Calculated properties

tetragonal GaIn$_3$Ti$_{12}$ (P4/mmm) was studied in r²SCAN, where its single-crystal elastic constant C11 equals 116 GPa, its single-crystal elastic constant C12 equals 101 GPa, its single-crystal elastic constant C13 equals 91.0 GPa, its single-crystal elastic constant C33 equals 122 GPa, its single-crystal elastic constant C44 equals 85.1 GPa and its single-crystal elastic constant C66 equals 83.2 GPa.
CaLa2Te4 (P2/m) was studied in r2SCAN+rVV10, where its single-crystal elastic constant C46 equals 4.5 GPa.
monoclinic GeO$_4$Pd (C2/m) was studied in r2SCAN+rVV10, where its single-crystal elastic constant C11 equals 52.9 GPa, its single-crystal elastic constant C12 equals 27.9 GPa, its single-crystal elastic constant C13 equals 39.5 GPa, its single-crystal elastic constant C22 equals 371 GPa, its single-crystal elastic constant C23 equals 94.4 GPa and its single-crystal elastic constant C33 equals 392 GPa.
Within r²SCAN, orthorhombic AlTb$_2$ (Pnma) is found to have a single-crystal elastic constant C44 of 37.0 GPa, a single-crystal elastic constant C55 of 22.8 GPa and a single-crystal elastic constant C66 of 40.3 GPa.
triclinic C$_{12}$H$_{17}$ClN$_2$OS (P$\bar{1}$) was studied in r2SCAN+rVV10, where its single-crystal elastic constant C44 equals 6.7 GPa, its single-crystal elastic constant C55 equals 3.3 GPa, its single-crystal elastic constant C66 equals 6.5 GPa, its single-crystal elastic constant C14 equals -0.5 GPa, its single-crystal elastic constant C15 equals -1.3 GPa and its single-crystal elastic constant C16 equals -4.2 GPa.
Within r²SCAN, CuAl (Cm) is found to have a single-crystal elastic constant C11 of 218 GPa, a single-crystal elastic constant C12 of 105 GPa, a single-crystal elastic constant C13 of 80.8 GPa, a single-crystal elastic constant C22 of 193 GPa, a single-crystal elastic constant C23 of 80.5 GPa and a single-crystal elastic constant C33 of 225 GPa.
Within r²SCAN, DyMg3 (Fm-3m) is found to have a single-crystal elastic constant C11 of 63.0 GPa, a single-crystal elastic constant C12 of 33.2 GPa and a single-crystal elastic constant C44 of 46.8 GPa.
Ag5Zn2Ga5 (C2/m) was studied in r²SCAN, where its single-crystal elastic constant C46 equals -10.7 GPa.
monoclinic Mg$_2$Pd$_2$Sc$_3$ (C2/m) was studied in r²SCAN, where its single-crystal elastic constant C44 equals 35.7 GPa, its single-crystal elastic constant C55 equals 29.6 GPa, its single-crystal elastic constant C66 equals 40.7 GPa, its single-crystal elastic constant C15 equals -3.6 GPa, its single-crystal elastic constant C25 equals 2.2 GPa and its single-crystal elastic constant C35 equals 14.2 GPa.
Cu(SeO2)2(AsF6)2 (C2) was studied in r²SCAN, where its single-crystal elastic constant C11 equals 27.6 GPa, its single-crystal elastic constant C12 equals 10.3 GPa, its single-crystal elastic constant C13 equals 20.8 GPa, its single-crystal elastic constant C22 equals 24.9 GPa, its single-crystal elastic constant C23 equals 12.0 GPa and its single-crystal elastic constant C33 equals 29.5 GPa.
LaMgCuGa (F-43m) was studied in r²SCAN, where its single-crystal elastic constant C11 equals 96.2 GPa, its single-crystal elastic constant C12 equals 45.2 GPa and its single-crystal elastic constant C44 equals 28.9 GPa.
Within r²SCAN, monoclinic Ca$_2$Pt$_2$Sc (C2/c) is found to have a single-crystal elastic constant C44 of 26.3 GPa, a single-crystal elastic constant C55 of 28.1 GPa, a single-crystal elastic constant C66 of 28.2 GPa, a single-crystal elastic constant C15 of -19.0 GPa, a single-crystal elastic constant C25 of -2.8 GPa and a single-crystal elastic constant C35 of 0.4 GPa.
tetragonal thorium diantimonide (P4/nmm) was studied in r2SCAN+rVV10, where its single-crystal elastic constant C11 equals 133 GPa, its single-crystal elastic constant C12 equals 71.5 GPa, its single-crystal elastic constant C13 equals 50.6 GPa, its single-crystal elastic constant C33 equals 116 GPa, its single-crystal elastic constant C44 equals 22.8 GPa and its single-crystal elastic constant C66 equals 73.0 GPa.
Within r²SCAN, cubic Cu$_4$HfIn (F$\bar{4}$3m) is found to have a single-crystal elastic constant C11 of 176 GPa, a single-crystal elastic constant C12 of 130 GPa and a single-crystal elastic constant C44 of 74.7 GPa.
Within r2SCAN+rVV10, monoclinic BiSc$_4$SnTe$_2$ (P2/m) is found to have a single-crystal elastic constant C44 of 53.7 GPa, a single-crystal elastic constant C55 of 53.3 GPa, a single-crystal elastic constant C66 of 39.8 GPa, a single-crystal elastic constant C15 of -17.3 GPa, a single-crystal elastic constant C25 of 17.7 GPa and a single-crystal elastic constant C35 of 0.0 GPa.
Within r2SCAN+U, monoclinic Ba$_5$Cr$_5$O$_{14}$ (C2/m) is found to have a single-crystal elastic constant C44 of 42.8 GPa, a single-crystal elastic constant C55 of 43.0 GPa, a single-crystal elastic constant C66 of 57.9 GPa, a single-crystal elastic constant C15 of 2.4 GPa, a single-crystal elastic constant C25 of -0.8 GPa and a single-crystal elastic constant C35 of 0.2 GPa.
SrCoSeO6 (C2) was studied in r2SCAN+U, where its single-crystal elastic constant C46 equals -22.5 GPa.
orthorhombic BiO$_6$Rh$_3$ (Cmmm) was studied in r²SCAN, where its single-crystal elastic constant C11 equals 396 GPa, its single-crystal elastic constant C12 equals 167 GPa, its single-crystal elastic constant C13 equals 124 GPa, its single-crystal elastic constant C22 equals 367 GPa, its single-crystal elastic constant C23 equals 158 GPa and its single-crystal elastic constant C33 equals 293 GPa.
Within r2SCAN+U, orthorhombic In$_2$MnO$_8$Te (Cmmm) is found to have a single-crystal elastic constant C44 of 57.2 GPa, a single-crystal elastic constant C55 of 126 GPa and a single-crystal elastic constant C66 of 28.0 GPa.
Within r2SCAN+U, Na2Ni3(PO4)2(OH)2 (C2/m) is found to have a single-crystal elastic constant C11 of 173 GPa, a single-crystal elastic constant C12 of 47.7 GPa, a single-crystal elastic constant C13 of 60.1 GPa, a single-crystal elastic constant C22 of 177 GPa, a single-crystal elastic constant C23 of 63.1 GPa and a single-crystal elastic constant C33 of 180 GPa.
Within r2SCAN+U, Ti2VO5 (C2/c) is found to have a single-crystal elastic constant C46 of -4.6 GPa.
Within r²SCAN, ScVSi (P4/nmm) is found to have a single-crystal elastic constant C11 of 146 GPa, a single-crystal elastic constant C12 of 147 GPa, a single-crystal elastic constant C13 of 72.8 GPa, a single-crystal elastic constant C33 of 237 GPa, a single-crystal elastic constant C44 of 82.4 GPa and a single-crystal elastic constant C66 of 125 GPa.
Within r²SCAN, rhombohedral Rh$_9$Sc$_2$Y (R$\bar{3}$m) is found to have a single-crystal elastic constant C11 of 313 GPa, a single-crystal elastic constant C12 of 151 GPa, a single-crystal elastic constant C13 of 121 GPa, a single-crystal elastic constant C33 of 329 GPa, a single-crystal elastic constant C44 of 8.1 GPa and a single-crystal elastic constant C14 of 23.7 GPa.
Within r2SCAN+rVV10, C10H8F3NO (P-1) is found to have a single-crystal elastic constant C24 of -0.5 GPa, a single-crystal elastic constant C25 of 0.0 GPa, a single-crystal elastic constant C26 of 2.8 GPa, a single-crystal elastic constant C34 of 3.9 GPa, a single-crystal elastic constant C35 of 0.1 GPa and a single-crystal elastic constant C36 of -0.7 GPa.